Compound; Space group; Theory; Mean atomic volume [Å³ per atom]
Al2Te2ClI; P1; rev-vdW-DF2; 34.3
CsSrCl3; P4/mbm; rev-vdW-DF2; 34.9
GdNi4Si; Cmmm; MACE-MPA-0 (machine-learned potential); 13.8
SrCaAuP; Cm; PBEsol+D3(BJ); 26.6